Q: What does HSE06 give for a Si atom (bonded to 4 O at 1.61 to 1.62 Å; 2.9 Å into the amorphous SiO2 from the SiO2/HfO2 interface nearest the channel's upper face) in a stack of Al-doped HfO2/SiO2/Si(001) (remark: one small model of the interface)?
A: The q_Si (IAO, ground state) is 1.82 e.

Q: What does r²SCAN+rVV10 give for a surface Al atom (bonded to 3 O, and to N of the adsorbate; 0.4 Å above the adsorbate-free surface's top heavy atom) beside intact adsorbed SiMe3(NMe2) on bare alpha-Al2O3 (0001) (coverage 0.73 per nm²)?
A: The Al–O bond length is 1.73 Å and the length of the Al-N bond to the adsorbed species is 1.99 Å.